Within DFT-PBEsol, strontium fluoride (space group Fm-3m) (fluorite-type structure, in tension along [111], other stresses relaxed) (remark: the same calculation in r2SCAN missed its lab check) is found to have an ideal tensile strength (first maximum of the true stress) of 6.40 GPa.